Computed values

[r²SCAN+rVV10] NiZnAsBr (P3̄m1, trigonal): E_form = -0.4 eV/atom
[r²SCAN+U] ZnFe₄GaO₈ (R3m, rhombohedral): maximum local magnetic moment = 3.96 μB, volume magnetization μ_0M = 0.00 T, energy of the lowest non-ferromagnetic order relative to the ferromagnetic state = -9 meV per magnetic atom
[PBEsol+DMFT at 600 K with a fixed double counting, paramagnetic] Cr₃NiSi₄ (R3, rhombohedral), double counting: fixed, bands: pbesol, kelvin: 600: energy gap from paramagnetic DMFT = 0.0 eV, DMFT mass enhancement = 1.55, DMFT electronic specific heat coefficient per formula unit = 28.1 mJ/(mol K²), max. long-lived local moment m_z (DMFT, PM phase) = 0.58 μB, highest DMFT-calculated instantaneous local moment along the quantization axis = 2.03 μB
[r²SCAN+U] TiRuIrO₆ (P4₂nm, tetragonal): magnetic moment per atom = 0.1 μB per atom
[r2SCAN] (110)-oriented BiRh₂O₆ surface (Pnnm, orthorhombic): electron work function = 6.3 eV
[r²SCAN+rVV10] V₃Si₄O₁₀F₂ (C2/m, monoclinic): maximum local magnetic moment = 2.17 μB, volume magnetization μ_0M = 0.00 T, energy of the lowest non-ferromagnetic order relative to the ferromagnetic state = -173 meV per magnetic atom
[DFT (r²SCAN)] α-Fe₂O₃, start: r²SCAN: r²SCAN bandgap before the G₀W₀ correction = 1.55 eV
[r²SCAN+U] Mn₃SiO₈ (C2/c, monoclinic): volume = 9 Å³/atom
[r2SCAN] Ba₂CrRuO₆ (R3̄m, rhombohedral): maximum local magnetic moment = 2.17 μB, volume magnetization μ_0M = 0.00 T, energy of the lowest non-ferromagnetic order relative to the ferromagnetic state = -340 meV per magnetic atom
[r2SCAN] Ga₇Ge₂ (C2/m, monoclinic): ρ = 5.80 g/cm^3, cohesive energy = 3.03 eV/atom, N(E_F) = 0.167 per eV per atom
[r2SCAN] InTiWN₂ (C2/m, monoclinic): E_form = -0.9 eV/atom
[AFQMC on cohesion (with the RPA's size correction)] CaMg₂Ga₂N₄ (Cm, monoclinic): E_coh (AFQMC) = 4.19 eV/atom, ratio of the correlation contribution to the total cohesive energy = 46 %